DFT results

Experimentally, BAsO4 (I-4) has a refractive index of 1.68 (tetragonal, at 589 nm). DFT (PBEsol) predicts that cristobalite-type BAsO4 (I-4) has a lowest q = 0 optical phonon frequency ν_opt (minus sign if imaginary) of 203.3 cm^-1, an ε_∞ (isotropic average) of 3.095, a long-wavelength refractive index n_∞ averaged over polarisation directions of 1.759 and a birefringence Δn (n_e − n_o) of 0.024.